{"formula": "gaseous Cu(OMe)2", "case": "name: dimethoxocopper", "xc": "ωB97M-V//ωB97X-D3(BJ)", "remark": "spin-contaminated", "O 2p component of the MO emptied upon vertical ionization [%]": 72, "Cu 3d component of the MO emptied upon vertical ionization [%]": 14, "H 1s component of the MO emptied upon vertical ionization [%]": 10, "r_rms of the orbital vacated on vertical ionisation [Å]": 1.4}
{"formula": "alpha-cristobalite SiO2 (101) surface, single silanol coverage 4.9 /nm²", "case": "reaction O-MoCl4* + AlMe3 → O-MoMeCl3* + AlMe2Cl (ligand swap with a co-reactant; following O-H* + MoCl5 → O-MoCl4* + HCl; the grafted Mo is bonded to one O of the surface), lateral cell area of 1.63 nm²", "xc": "r2SCAN+rVV10", "remark": "not checked against measurements; no saddle was found; the barrier from the intact adsorbed state is unknown", "Ea from the start of the path [eV]": 0.00, "overall reaction barrier, maximum energy rise from any state to a subsequent state, including product desorption [eV]": 0.26}
{"formula": "coherently strained Mo film on a WSe2 monolayer", "xc": "r2SCAN+rVV10", "smaller principal misfit strain relative to its own bcc (110) plane (tensile positive) [%]": 5.0, "higher principal coherency strain in the film, against its own bcc (110) (positive if tensile) [%]": 28.6, "equi-biaxial in-plane strain referenced to volume-matched fcc (111) (positive = tensile) [%]": 17.8}
{"formula": "gaseous Bi(SiH3)2⁻", "case": "anion of: bis(silyl)bismuth", "xc": "ωB97M-V//ωB97X-D3(BJ)", "ground-state multiplicity": 1}
{"formula": "zinc-blende ZnS(110), with one H2S for each top Zn, a third of them split into SH and H", "case": "reaction S-H* + MoO2Cl2 → S-MoO2Cl* + HCl (first ligand exchange), 1.22 nm² cell", "xc": "RPBE//r2SCAN+rVV10", "remark": "not checked against measurements; the reference surface relaxed to a lower form", "adsorption energy of the reactant before it reacts (negative values mean binding) [eV]": 0.21, "overall reaction energy, from separated reactants to separated products [eV]": 0.30, "E_rxn at the most stable site found (separated products vs. separated reactants) [eV]": 0.28, "E_rxn with the gaseous product still adsorbed, relative to the separated reactants [eV]": 0.46, "ΔE_des of the gaseous product [eV]": -0.17}
{"formula": "amorphous indium gallium zinc oxide with an atomic ratio of In:Ga:Zn = 10:1:1", "case": "O atom (bonded to 2 In and 1 Ga; 2.86 Å from the defect) at interstitial H (charge -1; as H on metal; nearest metals In at 1.8 Å, In at 2.1 Å, Ga at 2.9 Å, In at 3.6 Å and In at 3.7 Å)", "xc": "LAK on r2SCAN geometries", "remark": "such values missed their lab check; a learned potential made the glass; usually not the lowest form at this charge", "¹⁷O C_Q [MHz]": -3.59}
{"formula": "CHF3 adsorbed on Cl-terminated Si(100)-(2×1) with one Cl per dimer atom", "case": "molecular adsorption, coverage 0.85 nm⁻²", "xc": "r2SCAN+rVV10", "min. nonbonded d(H···Cl), H in adsorbate, Cl in surface [Å]": 2.97, "largest Δr(C–F) upon adsorption [Å]": 0.002, "largest Δr(C–H) upon adsorption [Å]": 0.000}
{"formula": "β-Ga2O3", "sg": "C2/m", "case": "Pt_Ga center, at the 4i position with 6 O nearest neighbours at 2.00 Å on average", "xc": "HSE06", "remark": "spin-orbit coupling matters here, and is left out; less sure for a partly filled d or f shell; a lower state may be missing; the host's gap may be too narrow", "(+/0) defect level above the top of the valence band [eV]": 3.54, "(+/0) defect level below the bottom of the conduction band [eV]": 0.69, "(0/-) defect level above the top of the valence band [eV]": 4.04, "(0/-) defect level below the bottom of the conduction band [eV]": 0.18}
{"formula": "aqueous reaction HOOCCOOH + In(OH)2(OIn(OH)2(H2O))(H2O) → In(OH)2(OC(O)(C(O)(OH)))(H2O) + In(OH)3(H2O)", "case": "1 M undissociated species in pure water, implicit solvent only", "xc": "ωB97M-V/C-PCM//B3LYP-D4", "remark": "checked against only a few measurements", "change in Gibbs energy on reaction at 25 °C [kJ mol⁻¹]": 0.1}
{"formula": "the aqueous conversion of [Cu(C2F3O2)(H2O)5]⁺ (octahedral, doublet, ligand bound by 1 carboxyl O) to [Cu(C2F3O2)(H2O)4]⁺ (square pyramidal, doublet, ligand bound by 1 carboxyl O)", "case": "balanced by liquid water; ligand, in any protonation state: trifluoroacetate", "xc": "PBE0-D3(BJ)/SMD//B3LYP-D4 with no outer waters", "remark": "not checked against measurements", "standard ΔG at 25 °C [kJ mol⁻¹]": -1.7}
{"formula": "gaseous TiO", "case": "name: titanium monoxide", "xc": "r2SCAN-D4//ωB97X-D3(BJ)", "remark": "the singlet is spin-contaminated, so the true gap is probably about twice this", "relative electronic energy of the singlet (triplet = 0) [eV]": 0.48}
{"formula": "oxygen vacancy in amorphous mixed In–Ga oxide, metal ratio In:Ga = 1:5", "case": "Fermi level at the conduction band edge, relative to ½O2", "xc": "HSE06 (relaxed in HSE06)", "remark": "a learned potential made the glass; not checked against measurements", "standard deviation over samples of the formation energy at the most stable site, charge +2 [eV]": 0.17, "standard deviation over samples of the formation energy at the most stable site, charge 0 [eV]": 0.20}